Relaxed structures from a DFT study of Au on Si's site next to In on Si's site in Si (Fd-3m)

They can include metastable forms, forms that only their symmetry keeps from distorting, and reference structures, such as a clean host or a free molecule. Many lattices were held, and may come from another functional. Learned potentials proposed many of the starting structures, and made any amorphous part.

A supercell with the defect (1 Au, 1 In and 214 Si atoms), relaxed in HSE06:
216
Lattice="16.3327 0 0 0 0 16.3327 0 -16.3327 0" pbc="T T T"
Si 0.677 -15.656 0.673
Si 6.124 -15.65 0.668
Si 11.573 -15.657 0.67
Si 3.406 -12.93 0.67
Si 8.849 -12.934 0.68
Si 14.289 -12.942 0.668
Si 0.679 -10.213 0.674
Si 6.124 -10.207 0.681
Si 11.566 -10.218 0.684
Si 3.398 -7.48 0.688
Si 8.842 -7.489 0.685
Si 14.281 -7.505 0.703
Si 0.675 -4.759 0.677
Si 6.115 -4.763 0.691
Si 11.557 -4.771 0.694
Si 3.397 -2.041 0.675
Si 8.835 -2.044 0.692
Si 14.287 -2.045 0.679
Si 4.772 -14.288 2.031
Si 10.216 -14.296 2.035
Si 15.653 -14.291 2.035
Si 2.048 -11.557 2.024
Si 7.489 -11.569 2.038
Si 12.932 -11.581 2.036
Si 10.207 -8.851 2.043
Si 15.652 -8.858 2.041
Si 4.764 -8.841 2.041
Si 2.039 -6.111 2.044
Si 7.48 -6.125 2.046
Si 4.755 -3.397 2.047
Si 10.19 -3.406 2.044
Si 15.65 -3.401 2.042
Si 2.042 -0.678 2.038
Si 7.485 -0.679 2.043
Si 12.929 -0.68 2.039
Si 12.925 -6.129 2.051
Si 14.295 -15.655 3.4
Si 3.412 -15.645 3.388
Si 8.86 -15.65 3.403
Si 0.683 -12.905 3.37
Si 6.13 -12.927 3.398
Si 11.572 -12.938 3.401
Si 3.405 -10.2 3.398
Si 8.847 -10.208 3.404
Si 14.286 -10.208 3.392
Si 0.678 -7.484 3.39
Si 6.12 -7.481 3.407
Si 11.563 -7.487 3.409
Si 8.836 -4.763 3.412
Si 14.287 -4.76 3.403
Si 3.391 -4.748 3.418
Si 0.679 -2.037 3.401
Si 6.128 -2.038 3.398
Si 11.552 -2.039 3.387
Si 2.057 -14.246 4.713
Si 15.663 -11.547 4.74
Si 12.9 -3.399 4.74
Si 7.498 -14.288 4.756
Si 12.94 -14.293 4.766
Si 4.773 -11.557 4.755
Si 10.213 -11.573 4.759
Si 12.927 -8.853 4.759
Si 2.046 -8.83 4.755
Si 7.487 -8.842 4.762
Si 4.759 -6.113 4.767
Si 10.201 -6.124 4.769
Si 15.647 -6.132 4.755
Si 2.028 -3.384 4.785
Si 7.479 -3.397 4.772
Si 4.776 -0.672 4.75
Si 10.222 -0.681 4.777
Si 15.661 -0.674 4.765
Si 0.705 -15.589 6.058
Si 6.138 -15.645 6.115
Si 3.415 -12.915 6.112
Si 8.856 -12.93 6.122
Si 14.291 -12.891 6.091
Si 0.685 -10.188 6.109
Si 6.13 -10.2 6.123
Si 11.564 -10.208 6.123
Si 3.399 -7.468 6.128
Si 8.84 -7.481 6.129
Si 14.284 -7.489 6.121
Si 0.657 -4.766 6.128
Si 11.566 -4.763 6.127
Si 6.109 -4.75 6.136
Si 3.407 -2.007 6.12
Si 8.852 -2.041 6.13
Si 14.256 -2.04 6.089
Si 11.599 -15.652 6.152
Si 15.703 -14.214 7.422
Si 15.489 -3.494 7.424
Si 2.124 -0.512 7.405
Si 10.216 -14.294 7.489
Si 4.814 -14.247 7.47
Si 7.503 -11.558 7.479
Si 12.934 -11.563 7.482
Si 2.064 -11.532 7.463
Si 10.195 -8.856 7.482
Si 4.772 -8.829 7.481
Si 15.652 -8.843 7.48
Si 12.891 -6.165 7.484
Si 2.03 -6.112 7.496
Si 7.483 -6.112 7.488
Si 4.742 -3.385 7.5
Si 10.218 -3.396 7.493
Si 7.489 -0.677 7.486
Si 12.99 -0.684 7.533
Si 3.469 -15.588 8.823
Si 14.38 -15.532 8.796
Si 0.705 -12.874 8.822
Si 6.157 -12.905 8.844
Si 11.579 -12.932 8.843
Si 3.418 -10.189 8.842
Si 8.853 -10.213 8.848
Si 14.29 -10.2 8.845
Si 0.678 -7.489 8.849
Si 6.136 -7.485 8.85
In 0.699 -2.037 8.827
Si 6.126 -2.037 8.849
Si 8.854 -15.655 8.85
Si 11.541 -7.51 8.852
Si 3.398 -4.766 8.87
Si 8.849 -4.76 8.852
Si 14.229 -4.825 8.857
Si 11.589 -2.046 8.87
Si 7.492 -14.291 10.207
Si 12.954 -14.293 10.214
Si 2.109 -14.21 10.158
Si 10.215 -11.575 10.211
Si 15.658 -11.554 10.203
Si 4.789 -11.546 10.198
Si 7.487 -8.858 10.208
Si 12.924 -8.85 10.21
Si 2.046 -8.844 10.208
Si 10.17 -6.16 10.212
Si 4.772 -6.131 10.213
Si 15.647 -6.138 10.212
Si 12.859 -3.496 10.228
Si 7.486 -3.401 10.21
Si 4.763 -0.674 10.2
Si 10.214 -0.686 10.211
Si 2.104 -3.494 10.37
Au 15.38 -0.588 10.487
Si 0.736 -15.527 11.478
Si 6.127 -15.654 11.565
Si 11.597 -15.681 11.57
Si 3.438 -12.889 11.569
Si 8.859 -12.942 11.57
Si 14.294 -12.91 11.567
Si 0.683 -10.2 11.57
Si 6.135 -10.207 11.574
Si 11.566 -10.21 11.572
Si 3.407 -7.49 11.576
Si 8.824 -7.505 11.579
Si 14.285 -7.494 11.576
Si 0.67 -4.824 11.63
Si 6.124 -4.76 11.574
Si 11.513 -4.823 11.586
Si 3.437 -2.039 11.603
Si 8.849 -2.045 11.573
Si 14.192 -2.245 11.663
Si 4.762 -14.293 12.92
Si 10.228 -14.307 12.922
Si 15.648 -14.292 12.906
Si 2.044 -11.564 12.927
Si 7.492 -11.581 12.927
Si 12.927 -11.565 12.934
Si 4.768 -8.852 12.933
Si 10.199 -8.856 12.934
Si 15.65 -8.851 12.937
Si 7.477 -6.128 12.936
Si 12.916 -6.146 12.943
Si 10.193 -3.417 12.941
Si 1.995 -0.683 12.87
Si 7.489 -0.681 12.931
Si 12.909 -0.744 12.949
Si 2.042 -6.165 12.968
Si 15.631 -3.493 12.998
Si 4.787 -3.398 12.96
Si 3.376 -15.651 14.262
Si 8.856 -15.657 14.288
Si 14.29 -15.681 14.262
Si 0.684 -12.931 14.283
Si 6.127 -12.937 14.289
Si 11.573 -12.937 14.287
Si 3.404 -10.207 14.295
Si 8.844 -10.217 14.294
Si 14.288 -10.209 14.294
Si 0.676 -7.509 14.319
Si 6.118 -7.485 14.297
Si 11.559 -7.502 14.301
Si 3.4 -4.763 14.294
Si 8.833 -4.77 14.302
Si 14.274 -4.822 14.345
Si 11.537 -2.059 14.322
Si 0.657 -2.046 14.269
Si 6.14 -2.039 14.309
Si 2.038 -14.294 15.644
Si 7.492 -14.295 15.645
Si 12.939 -14.307 15.631
Si 4.769 -11.571 15.646
Si 15.649 -11.575 15.645
Si 2.033 -3.394 15.641
Si 4.75 -0.681 15.638
Si 15.648 -0.686 15.645
Si 10.21 -11.578 15.651
Si 2.045 -8.856 15.665
Si 7.484 -8.85 15.652
Si 12.925 -8.856 15.661
Si 15.648 -6.159 15.689
Si 4.759 -6.123 15.659
Si 10.202 -6.13 15.657
Si 7.483 -3.407 15.67
Si 12.918 -3.417 15.667
Si 10.191 -0.688 15.669
